Computed values

BiGaSnTe (R3m), neutral Ga-on-Bi antisite, 28-atom cell by r2SCAN+D3(BJ) -> mean radial displacement of the defect's first coordination shell (positive outward) 0.030 angstrom, largest displacement of a host atom 0.066 angstrom
Ca6RhPt (P-31c), neutral missing platinum atom, 32-atom supercell, referenced to the pure elements by PET-MAD-S 1.6 (machine-learned potential) -> E_f 2.2 eV
GdFe2B2 (I4/mmm), (100)-oriented surface, film thickness 5.4 Å by PBEsol+SOC -> work function Φ 4.0 eV
YV2Pd9 (P4/mmm), palladium-site gold (site 2 of 4), 1-in-18 replacement by PBEsol -> ΔE_sub 0.3 eV
Sc3Fe2RuSi3 (Amm2) by OFR2 -> magnetic moment per atom 0.1 μ_B/atom
Au2CuZn4 (R-3m) by r2SCAN+SOC -> E_form -0.2 eV per atom
YScZnIn (F-43m), neutral missing indium atom, calculated in a cell of 32 atoms by r2SCAN+SOC -> density of states within about 0.4 eV of the Fermi energy 0.734 states/eV per atom
Co4Zn (I4/m) by PBEsol+DMFT -> maximum dynamically screened moment of a d shell in the paramagnetic state 0.828 μ_B, largest unscreened (instantaneous) d-shell local moment 1.596 μ_B, quasiparticle mass renormalization 2.474